- Ni5S (C2/m): r²SCAN B_0 198 GPa
- Ta3NbW2C3 (P3m1), P3m1 order with 12% unlike pairs: r²SCAN formation enthalpy -0.5 eV/atom
- Al4PAs3 (Amm2): GGA-PBEsol electron effective mass m* 0.30 m_0
- CdSr2RhO5 (Immm): PBEsol+DMFT largest lasting magnetic moment of any d shell in the paramagnetic regime 0.277 Bohr magnetons, largest equal-time local magnetic moment of any d shell 1.359 Bohr magnetons, quasi-particle mass in units of the bare band mass 1.318
- CH7P7S4 (Pc): r2SCAN+D3(BJ) volume 18 Å³ per atom
- Nb5Fe4Au (P4/mmm): GGA-PBEsol volume 15 Å³ per atom
- Ru6Al5Si (Cmmm): TM (remark: doubtful: it includes the strain energy of another functional's geometry) formation enthalpy -0.7 eV/atom
- Nb2Ni (I4/mcm): r2SCAN+rVV10 N(E) within ~0.2 eV of E_F 1.109 states/eV per atom